r2SCAN run on rhombohedral yttrium hafnium nitride (YHf3N3) in R-3m finished: density = 11.29 g/cm³, energy above competing phases = 13 meV/atom, cohesive energy = 7.07 eV/atom, states at Fermi level = 0.28 per eV per atom
r²SCAN+rVV10 run on orthorhombic antimony trisulfide in Pmmn, NSP calculation finished: density = 4.31 g/cm³, cohesive energy = 3.22 eV/atom; vs experiment: Sb2S3 (Pnma): density 4.562 g/cm³, cohesive energy 3.12 eV per atom (heats of formation)
r²SCAN+U run on rhombohedral calcium zinc cobalt oxide (Ca3ZnCoO6) in R-3c finished: density = 4.53 g/cm³, energy above competing phases = 3 meV/atom
r2SCAN run on LaMoN3 in R3c finished: density = 7.00 g/cm³, energy above competing phases = -7 meV/atom, cohesive energy = 5.88 eV/atom
r2SCAN run on tetragonal Fe-Ni compound Fe2Ni in I4/mmm finished: density = 8.15 g/cm³, energy above competing phases = 62 meV/atom, cohesive energy = 4.68 eV/atom, states at Fermi level = 1.08 per eV per atom
r²SCAN+rVV10 run on Ge2MoO7 in P21/c finished: density = 5.80 g/cm³, energy above competing phases = 111 meV/atom, cohesive energy = 5.27 eV/atom
r²SCAN+rVV10 run on rhombohedral Pa2GeTe in R-3m finished: density = 10.37 g/cm³, energy above competing phases = 66 meV/atom, cohesive energy = 5.74 eV/atom, states at Fermi level = 0.98 per eV per atom
r2SCAN run on cubic Sc3Al2B3O12 in Ia-3d finished: density = 4.08 g/cm³, cohesive energy = 6.83 eV/atom
r2SCAN run on orthorhombic Sc-Zr-Ru compound Sc2ZrRu in Cmcm finished: density = 5.59 g/cm³, energy above competing phases = 58 meV/atom, cohesive energy = 5.34 eV/atom, states at Fermi level = 0.96 per eV per atom
r2SCAN run on Ge3N4 in I-42m finished: density = 5.44 g/cm³, energy above competing phases = 133 meV/atom, cohesive energy = 4.43 eV/atom; vs experiment: Ge3N4 (phase not stated): density 5.2 g/cm³
r²SCAN+rVV10 run on triclinic Cs8MnGa7O16(OH)4 in P1 finished: density = 4.77 g/cm³, energy above competing phases = 34 meV/atom, cohesive energy = 4.27 eV/atom
r2SCAN run on V4MoS4 in I4/m finished: density = 5.27 g/cm³, cohesive energy = 4.96 eV/atom, states at Fermi level = 0.378 per eV per atom